DFT results

With HSE06, we obtain for the (001) Rb₂Te₅ surface (C2/m) (film thickness 5.1 Å) an electron affinity of 2.47 eV.